We ran r²SCAN on Mn4FeGe (P-6m2) and found that its largest atomic moment is 3.67 μB, its magnetisation is 1.31 T, its size of the spin polarisation at Fermi level is 45 % and its lead of parallel spins over the best other order is -118 meV per magnetic atom.

We ran r²SCAN on Al31VO48 (R3, No. 146) (remark: the magnetic order is undecided) and found that its largest atomic moment is 1.49 μB, its magnetisation is 0.03 T and its lead of parallel spins over the best other order is 0.0 meV per magnetic atom.

We ran r²SCAN on TcPdAl2 (P4/mmm, No. 123) (remark: the magnetic order is undecided) and found that its largest atomic moment is 0.25 μB, its magnetisation is 0.06 T, its size of the spin polarisation at Fermi level is 39 % and its lead of parallel spins over the best other order is 2 meV per magnetic atom.

We ran r²SCAN on HfMnPt6 (P4/mmm, No. 123) and found that its largest atomic moment is 4.19 μB, its magnetisation is 0.46 T, its size of the spin polarisation at Fermi level is 4 % and its lead of parallel spins over the best other order is 11 meV per magnetic atom.

When Sr7GaTi6Ir2O24 (P1) is calculated with r²SCAN, the largest atomic moment is 0.28 μB, the magnetisation is 0.00 T and the lead of parallel spins over the best other order is -15 meV per magnetic atom.

When CoTcSb2O6 (C2/c, No. 15) is calculated with r²SCAN+U, the largest atomic moment is 2.60 μB, the magnetisation is 0.00 T and the lead of parallel spins over the best other order is -38 meV per magnetic atom.

We ran r²SCAN on Rh2Pd13 (P-1, No. 2) and found that its largest atomic moment is 1.43 μB, its magnetisation is 0.44 T, its size of the spin polarisation at Fermi level is 70 % and its lead of parallel spins over the best other order is 91 meV per magnetic atom.

We ran r²SCAN on FeIr8 (I4/mmm, No. 139) and found that its largest atomic moment is 3.07 μB, its magnetisation is 0.17 T, its size of the spin polarisation at Fermi level is 17 % and its lead of parallel spins over the best other order is 103 meV per magnetic atom.